{"compound": "stannite CuZn2GaSe4", "space_group": "I-42m, tetragonal", "method": "HSE06 with spin-orbit coupling where it matters, at 300 K", "density of states effective mass for electrons mde with the HSE06 hybrid functional [m0]": 0.13}
{"compound": "rock-salt InN", "space_group": "Fm-3m", "method": "HSE06 with spin-orbit coupling where it matters, at 300 K", "density of states effective mass for electrons mde with the HSE06 hybrid functional [m0]": 0.10}
{"compound": "Ga3O3N", "space_group": "R-3m, rhombohedral", "method": "HSE06 with spin-orbit coupling where it matters, at 300 K", "density of states effective mass for electrons mde with the HSE06 hybrid functional [m0]": 0.25}
{"compound": "ZnIn2GeAs4", "space_group": "I-42m", "method": "HSE06 with spin-orbit coupling where it matters, at 300 K", "density of states effective mass for electrons mde with the HSE06 hybrid functional [m0]": 0.04}
{"compound": "Ba2SiTe4", "space_group": "P21/m, monoclinic", "method": "HSE06 with spin-orbit coupling where it matters, at 300 K", "density of states effective mass for electrons mde with the HSE06 hybrid functional [m0]": 0.85}
{"compound": "AgCuZnGeTe4", "space_group": "I-4, tetragonal", "method": "HSE06 with spin-orbit coupling where it matters, at 300 K", "density of states effective mass for electrons mde with the HSE06 hybrid functional [m0]": 0.18}
{"compound": "α-AgGaO2", "method": "HSE06 with spin-orbit coupling where it matters, at 300 K", "density of states effective mass for electrons mde with the HSE06 hybrid functional [m0]": 0.38}
{"compound": "RhSbSe", "space_group": "P213, cubic", "method": "HSE06 with spin-orbit coupling where it matters, at 300 K", "density of states effective mass for electrons mde with the HSE06 hybrid functional [m0]": 3.13}
{"compound": "chalcopyrite BeSnAs2", "space_group": "I-42d", "system": "carriers: electrons", "method": "HSE06 with spin-orbit coupling where it matters, at 300 K", "density of states effective mass for electrons mde with the HSE06 hybrid functional [m0]": 0.69}
{"compound": "Mg3MoN4", "space_group": "Pmn21", "method": "HSE06 with spin-orbit coupling where it matters, at 300 K", "density of states effective mass for electrons mde with the HSE06 hybrid functional [m0]": 5.34}
{"compound": "MgNiBr4", "space_group": "R-3m, rhombohedral", "method": "HSE06 with spin-orbit coupling where it matters, at 300 K", "remark": "without spin-orbit coupling", "density of states effective mass for electrons mde with the HSE06 hybrid functional [m0]": 5.21}
{"compound": "AgInTe2", "space_group": "I-42d", "method": "HSE06 with spin-orbit coupling where it matters, at 300 K", "density of states effective mass for electrons mde with the HSE06 hybrid functional [m0]": 0.08}